{"formula": "Rb2ZnGeTe4", "sg": "C2", "xc": "r2SCAN", "density ρ [g/cm³]": 4.38, "atomization energy per atom [eV/atom]": 2.71}
{"formula": "orthorhombic SiP2", "sg": "Pbam", "xc": "r2SCAN", "density ρ [g/cm³]": 2.26, "energy above the convex hull of competing phases [meV/atom]": -37, "atomization energy per atom [eV/atom]": 3.97}
{"formula": "Na2SrSn4", "sg": "Cmcm", "xc": "PBE", "density ρ [g/cm³]": 4.28, "atomization energy per atom [eV/atom]": 2.58, "DOS at EF [per eV per atom]": 0.33}
{"formula": "CoSb3", "sg": "Im-3", "xc": "PBE", "density ρ [g/cm³]": 7.44, "energy above the convex hull of competing phases [meV/atom]": -57, "atomization energy per atom [eV/atom]": 3.45, "experiment": "density = 7.64 g/cm³ (skutterudite)"}
{"formula": "LiAlH4", "sg": "P3121", "xc": "r2SCAN", "density ρ [g/cm³]": 0.81, "atomization energy per atom [eV/atom]": 2.61, "experiment": "LiAlH4 (P21/c): cohesive energy = 2.5439 eV per atom (standard enthalpy of atomisation at 298 K); LiAlH4 (monoclinic, P21/c): density = 0.9 g/cm³"}
{"formula": "NaSH", "sg": "P21/m", "xc": "r2SCAN", "density ρ [g/cm³]": 1.83, "energy above the convex hull of competing phases [meV/atom]": -90, "atomization energy per atom [eV/atom]": 2.93, "experiment": "NaSH (R-3m): density = 1.79 g/cm³ (298 K)"}
{"formula": "NbCoAs", "sg": "Pnma", "xc": "r2SCAN", "density ρ [g/cm³]": 9.01, "energy above the convex hull of competing phases [meV/atom]": 32, "atomization energy per atom [eV/atom]": 5.17, "DOS at EF [per eV per atom]": 0.40}
{"formula": "Ruddlesden-Popper Sr2ZrO4", "sg": "I4/mmm", "xc": "PBE", "density ρ [g/cm³]": 4.98, "energy above the convex hull of competing phases [meV/atom]": 30, "atomization energy per atom [eV/atom]": 6.23}
{"formula": "U2O2Cl5", "sg": "C2/m", "xc": "r2SCAN", "density ρ [g/cm³]": 4.66, "energy above the convex hull of competing phases [meV/atom]": -21, "atomization energy per atom [eV/atom]": 5.16}
{"formula": "TaMnSi", "sg": "P-62m", "xc": "PBE", "density ρ [g/cm³]": 10.58, "energy above the convex hull of competing phases [meV/atom]": 13, "atomization energy per atom [eV/atom]": 6.09, "DOS at EF [per eV per atom]": 0.58}
{"formula": "Ca3PN", "sg": "Pnma", "xc": "r2SCAN", "density ρ [g/cm³]": 2.63, "energy above the convex hull of competing phases [meV/atom]": -114, "atomization energy per atom [eV/atom]": 4.13}
{"formula": "Y3Cu5Be2Si5", "sg": "Imm2", "xc": "PBE", "density ρ [g/cm³]": 5.37, "energy above the convex hull of competing phases [meV/atom]": 32, "atomization energy per atom [eV/atom]": 4.56, "DOS at EF [per eV per atom]": 0.25}
{"formula": "Tl3CoF6", "sg": "C2/m", "xc": "r2SCAN+U", "density ρ [g/cm³]": 7.26, "energy above the convex hull of competing phases [meV/atom]": 41}
{"formula": "AlPCl8", "sg": "P-4", "xc": "PBE", "density ρ [g/cm³]": 1.42, "energy above the convex hull of competing phases [meV/atom]": -75, "atomization energy per atom [eV/atom]": 2.91}
{"formula": "Li8Sm3Hg5", "sg": "C2", "xc": "r2SCAN", "density ρ [g/cm³]": 7.56, "DOS at EF [per eV per atom]": 0.503}
{"formula": "Zr6CuPb", "sg": "Fm-3m", "xc": "r2SCAN", "density ρ [g/cm³]": 7.94, "atomization energy per atom [eV/atom]": 5.21, "DOS at EF [per eV per atom]": 0.69}
{"formula": "FeNi", "sg": "Pm-3m", "xc": "r2SCAN", "density ρ [g/cm³]": 8.29, "atomization energy per atom [eV/atom]": 4.62, "DOS at EF [per eV per atom]": 1.239, "experiment": "FeNi (tetrataenite, P4/mmm): density = 8.275 g/cm³ (calculated from cell)"}
{"formula": "P8Cl", "sg": "C2/m", "xc": "r2SCAN+rVV10", "density ρ [g/cm³]": 2.52, "atomization energy per atom [eV/atom]": 3.41}
{"formula": "NaLiTe", "sg": "Pnma", "xc": "PBE", "density ρ [g/cm³]": 3.52, "energy above the convex hull of competing phases [meV/atom]": -12, "atomization energy per atom [eV/atom]": 2.71}
{"formula": "RuPd2", "sg": "P4/nmm", "xc": "PBE", "density ρ [g/cm³]": 11.75, "energy above the convex hull of competing phases [meV/atom]": 29, "atomization energy per atom [eV/atom]": 4.70, "DOS at EF [per eV per atom]": 1.13}
{"formula": "ordered K0.25Na0.75H", "sg": "Pm-3m", "xc": "r2SCAN", "density ρ [g/cm³]": 1.42, "energy above the convex hull of competing phases [meV/atom]": 53, "atomization energy per atom [eV/atom]": 1.91}
{"formula": "GaTiF6", "sg": "R-3", "xc": "r2SCAN", "density ρ [g/cm³]": 3.84, "atomization energy per atom [eV/atom]": 4.87}
{"formula": "Ag5Au3Hg4P8", "sg": "Pmm2", "xc": "r2SCAN+rVV10", "density ρ [g/cm³]": 8.59, "energy above the convex hull of competing phases [meV/atom]": 11, "atomization energy per atom [eV/atom]": 3.00, "DOS at EF [per eV per atom]": 0.00}
{"formula": "CaNi2Be2", "sg": "I4/mmm", "xc": "r2SCAN", "density ρ [g/cm³]": 4.31, "atomization energy per atom [eV/atom]": 3.84, "DOS at EF [per eV per atom]": 0.386}